Crystal  Case  Theory  Remark  E(+1/0) − E_V in terms of the 4H-SiC valence band edge [eV]
B on C's site near the interface of SiO2 on the polar faces of 4H-SiC  3.8 Å into the 4H-SiC from interface 1, the Si face, (0001), of 4H-SiC against SiO2  TASK  one site in one model; one charge is only metastable; the same calculation in HSE06 missed its lab check  -0.16